Simulation summary

Compound	Symmetry	System	Functional	Remark	Result	experimental value
K3WS4	I-43m, No. 217	-	GGA-PBEsol	-	density of states within about 0.4 eV of the Fermi level 0.523 states/eV per atom; elastic constant C11 44.64 GPa; elastic constant C12 5.28 GPa; elastic constant C44 -3.22 GPa	-
MgLaCo2P2	P-3m1	-	r²SCAN	-	bulk modulus 125 GPa	-
RhZn2Al	I-4m2, No. 119	-	HSE06	-	lowest optical phonon at the zone centre (negative if imaginary) 113.3 cm⁻¹	-
Ca3STe2	I4/mmm, No. 139	in the unit cell of Sr3STe2	WC	-	computed smallest direct gap 2.059 eV	-
RbMgInBr6	P312, No. 149	-	optPBE-vdW	-	mean electron effective mass 0.58 electron masses	-
Zn2Ge	Fm-3m	on the lattice of Zn2Si	r²SCAN	without LO-TO splitting	highest zone-center phonon frequency 189 cm⁻¹	-
GeSi7	Pmm2	+3% uniaxial strain along [001]	GGA-PBEsol	-	energy relative to the unstrained cell 6.788 meV/atom; uniaxial stress, positive in tension 3.654 GPa	-
ordered Zn0.75Hg0.25Se	P-43m, No. 215	-	GGA-PBEsol	-	volume 23.9 Å³ per atom	-
antiperovskite Mg3NBi	-	-	PET-OMAD-S (machine-learned potential)	-	longitudinal speed of sound in a polycrystal 5.018 km/s; transverse speed of sound in a polycrystal 3.009 km/s; elastic Debye temperature 385.5 K	-
Cr2O	P-3m1, No. 164	-	r²SCAN	not the ground state; doubtful	density 7.065 g/cm³; mean distance to the nearest neighbour 2.037 Å; lattice constant a 2.555 Å; lattice constant c 4.989 Å; mean distance from the Cr site to its 3 nearest neighbours 2.037 Å	-
MgCuZn2Se4	I-42m, No. 121	-	r²SCAN+SOC	-	formation energy -0.77 eV per atom	-
Cu3Si	P4/mmm, No. 123	-	HSE06	-	volume 12.3 Å³ per atom	-
YSc4	I4/mmm, No. 139	-	r²SCAN	-	density of states within about 0.2 eV of the Fermi level 1.913 states/eV per atom; shear modulus (Hill average) 16.34 GPa; Young's modulus (Hill average) 44.08 GPa; elastic constant C11 82.98 GPa; elastic constant C12 17.12 GPa; elastic constant C13 45.68 GPa	-
Na2HgSiS4	I-42m	-1.5% uniaxial strain along [110]	PET-OMAD-S (machine-learned potential)	-	lowest optical phonon at the zone centre (negative if imaginary) 35.10 cm⁻¹	-
Ca10CuAg	I4/mmm	+2.4% biaxial strain in the (110) plane, other dimensions held	r²SCAN	-	lowest optical phonon at the zone centre (negative if imaginary) 44.47 cm⁻¹	-
RhSc2AlS6	R-3, No. 148	-	PET-OMat-S (machine-learned potential)	-	elastic constant C44 37.37 GPa; highest zone-centre vibration of the computed cell 335.7 cm⁻¹; energy of mixing from RhAl3S6 and RhSc3S6 in the R-3 structure 32.38 meV/atom; Poisson's ratio (Hill average) 0.301; longitudinal speed of sound in a polycrystal 5.567 km/s; transverse speed of sound in a polycrystal 2.969 km/s	-
FeRh2Sn	I4/mmm	-	SevenNet-0 (machine-learned potential)	not the ground state	highest zone-centre vibration of the computed cell 198.2 cm⁻¹	-
Ba2ZnTeO6	Fm-3m	-	r²SCAN	-	density 6.921 g/cm³; mean distance to the nearest neighbour 2.149 Å; lattice constant a 8.148 Å; mean distance from Ba to its 5 nearest neighbours 2.882 Å	-
chalcopyrite AgTlSe2	I-42d, No. 122	-	BEEF-vdW	-	lowest optical phonon at the zone centre (negative if imaginary) 21.27 cm⁻¹	-
W10CuAg	Immm	-	EAM (force field)	-	transverse speed of sound in a polycrystal 2.709 km/s; elastic Debye temperature 356.6 K	-
Fe3Cu	I4/mmm, No. 139	-	r²SCAN+rVV10	-	density of states within about 0.2 eV of the Fermi level 0.589 states/eV per atom; mean Fermi velocity 4.378 10⁵ m/s; spin polarisation near the Fermi level -54.57 %; largest spin moment on one atom 2.901 μB	-
PbCaS2	R-3m, No. 166	-	GGA-PBEsol	-	mean electron effective mass 0.26 electron masses	-
beta-Lu2Si2O7	-	biaxial ε_∥ = +3%, (100) plane	r²SCAN	-	lowest optical phonon at the zone centre (negative if imaginary) 92.12 cm⁻¹; mean electronic relative permittivity 3.082; long-wavelength refractive index (mean over directions) 1.756	Lu2Si2O7 (C2/m): refractive index 1.74 (Ce-doped)
ordered Sc0.875Ga0.125N	Cmmm, No. 65	-	DSH	-	computed band gap 1.54 eV	-
Cs2Sn2Te5S	P1, No. 1	-	GGA-PBEsol	-	transverse speed of sound in a polycrystal 1.039 km/s; elastic Debye temperature 101.6 K	-
Li3TaSe4	P-43m	-	HSE06+BSE	-	binding energy of the lowest direct exciton 1.721 eV; energy of the lowest bright exciton 2.444 eV	-
SnSi4Ge2C	Cm, No. 8	biaxial ε_∥ = -4.5%, (001) plane	GGA-PBEsol	-	volume 18.0 Å³ per atom	-
ordered Sn0.125Ge0.25Si0.625	I-42m, No. 121	-	HSE06	-	formation energy 0.06 eV per atom	-
kesterite Ag2ZnSnTe4	-	biaxial ε_∥ = +0.75%, (001) plane	PET-OMat-S (machine-learned potential)	-	energy relative to the unstrained cell 0.491 meV/atom; mean in-plane stress, positive in tension 0.306 GPa	-
Ga2Al2As3Bi	R3m, No. 160	-	LDA	-	formation energy -0.27 eV per atom	-
Rb2PdS2	Immm, No. 71	uniaxial strain ∥ [100]: +0.5%	GGA-PBEsol	without LO-TO splitting	highest zone-center phonon frequency 318 cm⁻¹	-
BeCdZn2S4	R3m	-	r²SCAN	-	hole mass (harmonic mean over directions) 0.575 m_e	-